With rev-vdW-DF2//r2SCAN+rVV10, we obtain for the reaction Zn* + 2 F* + 2 PMe3(g) → Zn vacancy + ZnF2(PMe3)2(g) at a top Zn atom (originally bonded to 4 F and 1 O) on fluorinated wurtzite ZnO(10-10), with 11.9 F per nm² (1.34 nm² cell) (remark: not checked against measurements; the surface is metastable, as it has a lower form) an overall energy of reaction per atom etched of 0.47 eV.